Computed values

1. ZnSnPAs [P3m1, no. 156]: MACE-MPA-0 (machine-learned potential) wavenumber of the lowest-lying optical phonon at the Brillouin zone centre (negative if imaginary) 60.86 cm⁻¹